Relaxed structures from a DFT study of Ta on Si's site at the Frank partial of interstitial type in Si (Fd-3m)

They can include metastable forms and reference structures, such as a clean host or a free molecule. Learned potentials proposed many of the starting structures, and made any amorphous part.

The defect in the dipole's cell (Si623Ta, charge -1), relaxed in r2SCAN:
624
Lattice="20.0514 -20.3168 -0.0005 20.2121 20.3168 -0.0013 0 0 15.3992" pbc="T T T"
Si 25.348 -12.398 0.017
Si 25.366 -10.056 0.049
Si 18.64 -9.758 0.02
Si 14.105 -9.154 0.009
Si 20.891 -9.01 0.036
Si 14.134 -6.762 0.044
Si 27.8 2.938 0.045
Si 25.553 6.796 0.031
Si 18.802 9.019 0.033
Si 25.583 9.185 -0.001
Si 21.051 9.77 0.013
Si 14.341 12.391 0.018
Si 27.65 -9.533 0.089
Si 27.654 -7.155 0.097
Si 20.922 -6.658 0.07
Si 29.933 -6.641 0.077
Si 23.202 -5.968 0.084
Si 16.368 -5.893 0.064
Si 29.949 -4.281 0.109
Si 23.251 -3.59 0.118
Si 16.387 -3.514 0.112
Si 25.538 -2.876 0.134
Si 11.806 -2.806 0.119
Si 18.665 -2.736 0.117
Si 21.03 2.75 0.11
Si 23.303 3.534 0.098
Si 16.452 3.603 0.128
Si 23.324 5.913 0.054
Si 16.496 5.978 0.09
Si 9.774 6.558 0.124
Si 18.775 6.668 0.068
Si 12.041 7.135 0.108
Si 12.04 9.514 0.087
Si 14.324 10.048 0.051
Si 25.411 -0.451 0.186
Si 18.71 -0.364 0.178
Si 20.982 0.378 0.17
Si 14.165 2.894 0.159
Si 9.754 4.162 0.172
Si 14.178 0.475 0.273
Si 27.546 0.507 0.338
Si 11.918 -0.293 0.424
Si 8.299 -1.338 1.478
Si 6.011 -1.137 1.606
Si 31.308 1.319 1.622
Si 33.7 -1.146 1.719
Si 5.948 1.125 1.663
Si 33.603 1.111 1.696
Si 22.083 18.348 1.744
Si 19.737 -19.148 1.769
Si 6.396 -4.768 1.845
Si 8.513 -3.633 1.844
Si 35.826 -1.948 1.779
Si 3.837 1.954 1.75
Si 37.802 1.98 1.758
Si 22.136 16.006 1.841
Si 19.935 19.158 1.768
Si 24.109 -16.062 1.875
Si 17.547 -15.993 1.854
Si 19.744 -15.201 1.866
Si 26.436 -13.253 1.941
Si 13.053 -13.208 1.88
Si 19.745 -12.868 1.904
Si 15.242 -12.231 1.898
Si 21.982 -12.139 1.921
Si 15.26 -9.869 1.93
Si 10.803 -9.563 1.897
Si 17.492 -9.016 1.948
Si 10.865 -7.188 1.891
Si 33.334 -4.749 1.909
Si 35.625 -4.254 1.877
Ta 29.248 -0.538 1.897
Si 31.131 3.651 1.855
Si 6.355 4.738 1.899
Si 33.271 4.774 1.852
Si 28.824 7.221 1.896
Si 22.2 9.031 1.941
Si 28.89 9.595 1.895
Si 24.429 9.89 1.923
Si 17.711 12.151 1.919
Si 24.441 12.247 1.888
Si 19.945 12.882 1.898
Si 13.255 13.242 1.945
Si 26.627 13.222 1.869
Si 19.941 15.213 1.86
Si 28.738 -10.445 2.018
Si 22.012 -9.802 1.957
Si 24.29 -9.172 1.975
Si 31.004 -7.515 2.021
Si 24.327 -6.803 2.002
Si 17.518 -6.653 1.985
Si 26.612 -6.174 2.017
Si 12.979 -6.019 1.972
Si 19.782 -5.88 1.999
Si 26.697 -3.752 2.034
Si 12.976 -3.586 2.034
Si 19.821 -3.516 2.036
Si 29.034 -3.158 2.003
Si 22.11 -2.784 2.047
Si 15.234 -2.73 2.044
Si 24.459 2.748 2.027
Si 19.883 3.529 2.035
Si 26.703 3.637 2.023
Si 19.917 5.893 1.996
Si 26.706 6.062 1.963
Si 13.107 6.203 2.038
Si 22.178 6.669 1.978
Si 15.388 6.823 2.012
Si 8.69 7.493 2.033
Si 15.412 9.185 1.979
Si 17.688 9.815 1.955
Si 10.957 10.428 2.017
Si 22.126 -0.407 2.103
Si 17.575 0.424 2.113
Si 24.393 0.352 2.146
Si 17.597 2.799 2.056
Si 10.789 3.155 2.132
Si 13.069 3.797 2.075
Si 15.31 -0.337 2.171
Si 10.876 0.719 2.425
Si 8.824 -0.067 3.34
Si 5.033 -1.928 3.553
Si 32.507 -1.594 3.644
Si 7.147 1.595 3.583
Si 34.642 1.938 3.6
Si 20.749 -18.342 3.698
Si 2.877 -1.159 3.659
Si 36.837 -1.143 3.694
Si 30.853 0.153 3.67
Si 2.836 1.154 3.676
Si 36.799 1.172 3.673
Si 18.924 18.353 3.698
Si 20.82 -15.999 3.786
Si 23.039 -15.262 3.803
Si 16.445 -15.226 3.781
Si 16.415 -12.901 3.818
Si 23.072 -12.948 3.842
Si 18.632 -12.095 3.832
Si 11.95 -10.221 3.823
Si 9.715 -6.536 3.806
Si 5.19 -4.218 3.76
Si 9.738 -4.148 3.792
Si 32.248 -3.89 3.832
Si 7.438 3.881 3.821
Si 29.941 4.187 3.81
Si 34.484 4.232 3.769
Si 29.978 6.573 3.812
Si 32.107 7.733 3.809
Si 27.744 10.25 3.821
Si 21.058 12.111 3.826
Si 27.798 12.613 3.799
Si 23.272 12.919 3.81
Si 16.618 12.953 3.841
Si 23.233 15.241 3.771
Si 16.648 15.267 3.803
Si 18.862 16.01 3.781
Si 25.352 -12.39 3.866
Si 25.372 -10.046 3.898
Si 18.645 -9.753 3.868
Si 27.656 -9.516 3.936
Si 14.108 -9.153 3.858
Si 20.897 -9.003 3.884
Si 27.659 -7.131 3.943
Si 14.135 -6.761 3.893
Si 20.933 -6.651 3.917
Si 23.217 -5.959 3.929
Si 16.37 -5.892 3.913
Si 27.905 2.839 3.933
Si 23.314 3.529 3.95
Si 23.328 5.91 3.906
Si 16.496 5.978 3.94
Si 18.775 6.668 3.919
Si 25.557 6.792 3.889
Si 18.803 9.019 3.883
Si 25.585 9.182 3.852
Si 12.039 9.516 3.941
Si 21.052 9.77 3.863
Si 14.323 10.049 3.903
Si 14.34 12.391 3.87
Si 29.926 -6.564 3.958
Si 29.937 -4.17 3.97
Si 23.285 -3.581 3.956
Si 16.39 -3.513 3.961
Si 25.583 -2.863 3.965
Si 11.805 -2.806 3.969
Si 18.668 -2.736 3.965
Si 18.719 -0.365 4.029
Si 25.665 -0.444 4.028
Si 28.026 0.308 4.029
Si 20.994 0.377 4.022
Si 21.039 2.749 3.962
Si 14.166 2.894 4.009
Si 16.452 3.603 3.979
Si 9.752 4.163 4.022
Si 9.773 6.559 3.974
Si 12.039 7.136 3.959
Si 14.178 0.475 4.123
Si 11.917 -0.293 4.274
Si 8.296 -1.338 5.328
Si 6.008 -1.136 5.456
Si 5.944 1.125 5.514
Si 33.761 1.148 5.547
Si 31.506 1.438 5.516
Si 19.735 -19.145 5.62
Si 35.843 -1.954 5.619
Si 33.734 -1.115 5.563
Si 3.833 1.956 5.602
Si 37.799 1.983 5.614
Si 22.083 18.351 5.594
Si 19.935 19.16 5.618
Si 24.109 -16.061 5.725
Si 17.544 -15.991 5.703
Si 19.741 -15.201 5.715
Si 13.073 -13.185 5.733
Si 15.256 -12.216 5.749
Si 10.804 -9.565 5.748
Si 10.865 -7.19 5.741
Si 6.396 -4.768 5.694
Si 35.631 -4.254 5.728
Si 8.513 -3.633 5.694
Si 31.181 3.719 5.723
Si 6.354 4.74 5.749
Si 33.306 4.809 5.712
Si 28.827 7.217 5.747
Si 28.891 9.592 5.745
Si 24.442 12.247 5.738
Si 19.944 12.883 5.747
Si 26.627 13.222 5.72
Si 19.94 15.214 5.709
Si 22.134 16.009 5.689
Si 26.436 -13.251 5.79
Si 19.744 -12.868 5.753
Si 21.981 -12.141 5.77
Si 15.267 -9.859 5.78
Si 22.009 -9.804 5.806
Si 24.286 -9.176 5.825
Si 17.498 -9.009 5.797
Si 17.524 -6.647 5.833
Si 12.98 -6.02 5.822
Si 19.789 -5.875 5.845
Si 33.336 -4.738 5.757
Si 19.919 5.892 5.846
Si 26.718 6.041 5.81
Si 22.18 6.667 5.827
Si 22.201 9.03 5.791
Si 15.412 9.186 5.829
Si 17.687 9.817 5.805
Si 24.43 9.889 5.774
Si 17.71 12.152 5.768
Si 13.254 13.253 5.793
Si 28.738 -10.438 5.866
Si 31.002 -7.5 5.87
Si 24.317 -6.811 5.853
Si 26.598 -6.189 5.872
Si 26.649 -3.777 5.896
Si 12.976 -3.587 5.883
Si 19.833 -3.511 5.88
Si 28.926 -3.126 5.935
Si 22.128 -2.784 5.884
Si 15.234 -2.731 5.893
Si 22.183 -0.409 5.928
Si 24.475 0.342 5.944
Si 24.483 2.741 5.871
Si 17.599 2.798 5.904
Si 19.886 3.528 5.883
Si 26.733 3.606 5.859
Si 13.067 3.797 5.924
Si 13.106 6.203 5.887
Si 15.387 6.823 5.861
Si 8.689 7.498 5.882
Si 10.956 10.439 5.867
Si 15.311 -0.338 6.019
Si 17.578 0.423 5.96
Si 10.787 3.155 5.981
Si 28.843 -0.671 6.203
Si 10.873 0.719 6.274
Si 8.822 -0.066 7.189
Si 30.853 0.075 7.272
Si 5.031 -1.927 7.404
Si 7.145 1.596 7.433
Si 32.534 -1.584 7.48
Si 2.875 -1.158 7.51
Si 36.838 -1.144 7.545
Si 2.83 1.155 7.528
Si 36.829 1.17 7.549
Si 34.686 1.951 7.492
Si 18.924 18.353 7.549
Si 20.742 -18.343 7.554
Si 20.817 -15.999 7.637
Si 16.456 -15.219 7.637
Si 5.19 -4.216 7.609
Si 9.738 -4.149 7.641
Si 34.5 4.243 7.632
Si 27.798 12.611 7.649
Si 23.232 15.244 7.619
Si 18.865 16.01 7.632
Si 23.037 -15.262 7.653
Si 16.42 -12.897 7.671
Si 23.07 -12.948 7.693
Si 25.351 -12.391 7.716
Si 18.635 -12.094 7.683
Si 11.95 -10.222 7.675
Si 25.37 -10.047 7.748
Si 18.644 -9.752 7.719
Si 14.108 -9.153 7.709
Si 20.895 -9.006 7.734
Si 14.136 -6.761 7.743
Si 9.715 -6.537 7.656
Si 32.251 -3.876 7.676
Si 7.438 3.881 7.67
Si 29.945 4.185 7.667
Si 29.974 6.57 7.669
Si 25.564 6.782 7.733
Si 32.107 7.732 7.66
Si 18.802 9.019 7.731
Si 25.588 9.176 7.699
Si 21.05 9.771 7.71
Si 27.745 10.247 7.672
Si 21.058 12.112 7.674
Si 14.339 12.394 7.717
Si 23.27 12.924 7.656
Si 16.619 12.954 7.691
Si 16.649 15.268 7.656
Si 27.656 -9.518 7.787
Si 27.656 -7.135 7.796
Si 20.926 -6.655 7.768
Si 29.921 -6.555 7.806
Si 23.207 -5.967 7.782
Si 16.372 -5.892 7.762
Si 29.936 -4.154 7.836
Si 23.258 -3.591 7.814
Si 16.393 -3.512 7.808
Si 25.545 -2.883 7.832
Si 11.805 -2.807 7.818
Si 18.673 -2.736 7.809
Si 21.044 2.746 7.806
Si 27.89 2.824 7.803
Si 23.322 3.523 7.79
Si 16.45 3.603 7.825
Si 23.333 5.905 7.752
Si 16.495 5.977 7.787
Si 9.773 6.56 7.822
Si 18.773 6.669 7.765
Si 12.039 7.138 7.808
Si 12.038 9.518 7.788
Si 14.323 10.051 7.751
Si 25.542 -0.461 7.937
Si 18.734 -0.365 7.867
Si 21.02 0.374 7.85
Si 14.164 2.892 7.856
Si 9.752 4.164 7.871
Si 14.175 0.473 7.969
Si 11.915 -0.294 8.121
Si 27.801 0.305 8.091
Si 8.296 -1.337 9.177
Si 6.008 -1.136 9.306
Si 31.37 1.345 9.264
Si 33.732 -1.115 9.407
Si 5.943 1.125 9.364
Si 33.658 1.146 9.365
Si 22.082 18.35 9.446
Si 19.739 -19.147 9.486
Si 6.396 -4.767 9.543
Si 8.513 -3.632 9.543
Si 35.84 -1.948 9.471
Si 3.832 1.955 9.454
Si 37.805 1.981 9.489
Si 22.137 16.008 9.54
Si 19.933 19.159 9.472
Si 24.108 -16.062 9.575
Si 17.547 -15.992 9.558
Si 19.743 -15.202 9.568
Si 26.436 -13.252 9.64
Si 13.063 -13.201 9.583
Si 19.743 -12.87 9.605
Si 15.248 -12.225 9.599
Si 21.979 -12.144 9.621
Si 15.263 -9.866 9.631
Si 10.803 -9.565 9.599
Si 17.493 -9.014 9.647
Si 10.866 -7.19 9.591
Si 33.331 -4.738 9.602
Si 35.626 -4.25 9.577
Si 31.172 3.652 9.563
Si 6.354 4.739 9.598
Si 33.289 4.788 9.563
Si 28.827 7.216 9.602
Si 22.199 9.032 9.636
Si 28.891 9.591 9.598
Si 24.425 9.896 9.614
Si 17.712 12.15 9.617
Si 24.439 12.252 9.583
Si 19.946 12.882 9.597
Si 26.626 13.224 9.568
Si 13.254 13.252 9.641
Si 19.943 15.214 9.56
Si 28.738 -10.442 9.716
Si 22.005 -9.808 9.657
Si 24.282 -9.182 9.676
Si 31.001 -7.498 9.716
Si 24.308 -6.819 9.705
Si 17.518 -6.652 9.684
Si 26.589 -6.203 9.726
Si 12.98 -6.02 9.671
Si 19.781 -5.881 9.697
Si 12.976 -3.587 9.732
Si 19.818 -3.517 9.733
Si 22.107 -2.789 9.742
Si 15.235 -2.731 9.74
Si 24.465 2.744 9.729
Si 17.595 2.798 9.749
Si 19.881 3.529 9.724
Si 26.72 3.603 9.718
Si 19.915 5.893 9.691
Si 26.715 6.041 9.664
Si 13.108 6.199 9.733
Si 22.176 6.67 9.669
Si 15.388 6.821 9.709
Si 8.689 7.495 9.732
Si 15.414 9.184 9.675
Si 17.688 9.815 9.653
Si 10.954 10.438 9.713
Si 26.627 -3.794 9.754
Si 28.907 -3.157 9.809
Si 22.134 -0.413 9.796
Si 24.403 0.349 9.836
Si 17.575 0.422 9.796
Si 10.788 3.154 9.83
Si 13.069 3.795 9.771
Si 15.31 -0.338 9.861
Si 28.814 -0.719 10.126
Si 10.876 0.718 10.123
Si 8.825 -0.067 11.039
Si 30.835 0.057 11.123
Si 5.032 -1.928 11.254
Si 32.524 -1.596 11.321
Si 7.149 1.595 11.28
Si 34.6 1.929 11.328
Si 20.748 -18.344 11.413
Si 2.876 -1.16 11.362
Si 36.832 -1.144 11.397
Si 2.836 1.153 11.384
Si 36.767 1.169 11.393
Si 18.921 18.354 11.402
Si 20.82 -16.001 11.489
Si 23.038 -15.264 11.504
Si 16.445 -15.23 11.488
Si 23.069 -12.95 11.543
Si 16.411 -12.906 11.521
Si 18.627 -12.1 11.534
Si 11.95 -10.225 11.525
Si 9.715 -6.535 11.505
Si 5.191 -4.218 11.46
Si 9.739 -4.147 11.49
Si 32.248 -3.887 11.526
Si 7.438 3.88 11.519
Si 29.946 4.162 11.507
Si 34.485 4.226 11.482
Si 29.98 6.555 11.516
Si 32.105 7.727 11.51
Si 25.58 9.194 11.54
Si 27.742 10.254 11.518
Si 21.058 12.111 11.525
Si 27.798 12.616 11.498
Si 23.272 12.92 11.507
Si 16.621 12.952 11.539
Si 23.233 15.242 11.471
Si 16.651 15.267 11.5
Si 18.865 16.01 11.48
Si 25.35 -12.395 11.566
Si 25.368 -10.052 11.599
Si 18.639 -9.758 11.569
Si 27.654 -9.525 11.638
Si 14.106 -9.155 11.559
Si 20.889 -9.012 11.585
Si 27.653 -7.144 11.648
Si 14.134 -6.763 11.594
Si 20.919 -6.66 11.619
Si 23.199 -5.975 11.634
Si 16.368 -5.894 11.613
Si 23.294 3.537 11.635
Si 23.32 5.917 11.598
Si 16.496 5.977 11.637
Si 18.775 6.667 11.615
Si 25.545 6.809 11.566
Si 18.803 9.018 11.581
Si 12.042 9.506 11.628
Si 21.051 9.769 11.56
Si 14.325 10.046 11.597
Si 14.344 12.388 11.561
Si 29.92 -6.571 11.656
Si 29.933 -4.173 11.7
Si 23.243 -3.598 11.667
Si 16.386 -3.515 11.659
Si 25.529 -2.893 11.689
Si 11.807 -2.806 11.667
Si 18.662 -2.738 11.662
Si 18.699 -0.366 11.716
Si 20.964 0.378 11.698
Si 21.023 2.75 11.653
Si 27.879 2.825 11.662
Si 14.166 2.893 11.706
Si 16.452 3.602 11.675
Si 9.752 4.162 11.721
Si 9.773 6.557 11.672
Si 12.041 7.13 11.652
Si 25.512 -0.471 11.8
Si 14.181 0.474 11.818
Si 11.92 -0.293 11.97
Si 27.773 0.294 11.99
Si 8.299 -1.338 13.027
Si 6.011 -1.137 13.155
Si 5.952 1.125 13.214
Si 33.604 1.132 13.237
Si 31.301 1.306 13.156
Si 19.717 -19.148 13.33
Si 35.832 -1.952 13.322
Si 33.716 -1.129 13.254
Si 3.842 1.954 13.303
Si 37.774 1.976 13.327
Si 22.08 18.349 13.297
Si 19.93 19.158 13.323
Si 24.11 -16.062 13.425
Si 17.542 -15.997 13.406
Si 19.739 -15.206 13.417
Si 13.057 -13.21 13.433
Si 15.242 -12.231 13.45
Si 10.802 -9.563 13.446
Si 10.865 -7.188 13.44
Si 6.397 -4.768 13.394
Si 33.344 -4.755 13.442
Si 35.633 -4.256 13.422
Si 8.514 -3.633 13.393
Si 31.156 3.63 13.419
Si 6.355 4.737 13.448
Si 33.278 4.775 13.414
Si 28.824 7.221 13.439
Si 28.89 9.595 13.442
Si 24.441 12.248 13.436
Si 19.945 12.882 13.447
Si 26.626 13.223 13.419
Si 19.941 15.214 13.41
Si 22.135 16.007 13.391
Si 26.435 -13.255 13.49
Si 19.739 -12.874 13.455
Si 21.976 -12.147 13.471
Si 15.26 -9.87 13.481
Si 22.002 -9.812 13.507
Si 24.278 -9.188 13.526
Si 17.491 -9.018 13.498
Si 31.012 -7.539 13.546
Si 17.515 -6.655 13.534
Si 12.979 -6.019 13.522
Si 19.778 -5.883 13.548
Si 26.666 3.674 13.518
Si 19.915 5.893 13.544
Si 26.693 6.085 13.49
Si 22.175 6.67 13.524
Si 22.199 9.032 13.489
Si 15.413 9.185 13.526
Si 17.688 9.815 13.504
Si 24.427 9.891 13.469
Si 17.711 12.151 13.468
Si 13.259 13.238 13.484
Si 28.738 -10.448 13.566
Si 24.302 -6.825 13.556
Si 26.584 -6.215 13.577
Si 26.615 -3.809 13.604
Si 12.975 -3.587 13.583
Si 19.812 -3.52 13.584
Si 22.098 -2.79 13.594
Si 15.233 -2.731 13.593
Si 22.08 -0.414 13.628
Si 24.318 0.36 13.649
Si 17.594 2.799 13.603
Si 24.434 2.757 13.564
Si 19.88 3.53 13.581
Si 13.07 3.797 13.623
Si 13.108 6.202 13.585
Si 15.389 6.822 13.56
Si 8.689 7.491 13.582
Si 10.96 10.412 13.552
Si 28.896 -3.197 13.667
Si 15.308 -0.337 13.718
Si 17.572 0.423 13.658
Si 10.789 3.155 13.68
Si 10.879 0.718 13.973
Si 28.744 -0.769 14.068
Si 8.828 -0.068 14.889
Si 30.812 -0.047 15.032
Si 5.034 -1.928 15.103
Si 7.152 1.595 15.133
Si 20.75 -18.345 15.248
Si 32.539 -1.65 15.181
Si 2.879 -1.16 15.209
Si 36.823 -1.146 15.249
Si 2.837 1.153 15.225
Si 36.757 1.168 15.245
Si 34.584 1.922 15.185
Si 20.819 -16.002 15.336
Si 16.444 -15.232 15.336
Si 5.191 -4.218 15.31
Si 9.739 -4.148 15.341
Si 29.919 4.182 15.342
Si 34.484 4.222 15.328
Si 27.798 12.613 15.348
Si 23.233 15.241 15.32
Si 18.862 16.01 15.332
Si 18.914 18.354 15.252
Si 23.037 -15.265 15.353
Si 23.068 -12.952 15.392
Si 16.411 -12.907 15.37
Si 18.627 -12.1 15.383
Si 11.948 -10.222 15.373
Si 9.715 -6.535 15.355
Si 32.251 -3.937 15.366
Si 7.44 3.881 15.37
Si 29.97 6.57 15.36
Si 32.1 7.731 15.356
Si 27.744 10.25 15.368
Si 21.058 12.111 15.375
Si 23.272 12.92 15.358
Si 16.619 12.953 15.391
Si 16.648 15.268 15.354
